Simulation summary

Compound, Symmetry, System, Theory, Result
hexagonal La2O3, "P-3m1, trigonal", As interstitial (As_i), DD-RSH-CAM, ε(+5/+3) − E_v 2.10 eV; E_c − ε(+5/+3) 4.20 eV; ε(+3/-1) − E_v 3.65 eV; E_c − ε(+3/-1) 2.64 eV; ε(-1/-3) − E_v 4.25 eV; E_c − ε(-1/-3) 2.04 eV
ZnEuSi, "P6_3/mmc, hexagonal", "(0001) surface plane, terminated by a half-occupied layer of Eu over ZnSi", DFT-r2SCAN, "Eu surface-atom displacement along the outward normal, referenced to the slab center -0.29 Å"
VTiP, "Pnma, orthorhombic", "(001) surface plane, terminated by Ti over P", DFT-r2SCAN, "Ti surface-atom displacement along the outward normal, referenced to the slab center -0.20 Å"
CdP2, "I4_122, tetragonal", P vacancy (V_P), DFT-HSE06, ε(+1/0) − E_v 1.35 eV; E_c − ε(+1/0) 0.02 eV; ε(0/-1) − E_v 1.36 eV; E_c − ε(0/-1) 0.01 eV
RhSr2SbO6, "P2_1/c, monoclinic", Rh vacancy (V_Rh), DFT-HSE06, ε(-2/-3) − E_v 0.73 eV; E_c − ε(-2/-3) 1.30 eV
CrV3Nb2, "R-3m, rhombohedral", "(01-12) surface plane, terminated by Nb over 2 V", DFT-r2SCAN, workfunction 3.8 eV
Dy4B4O11F2, "C2/c, monoclinic", "(20-1) surface plane, terminated by BO (out of BOF) over F (out of BOF), O, O, O, B, DyO, Dy2O, DyO, B, O, O, O, BOF, BOF and O", DFT-r2SCAN, surface energy 1.1 J m-2
InxY1−xN (x = 0.867), "P6_3mc, hexagonal", random solid solution, DFT-HSE06, computed E_gap 1.2 eV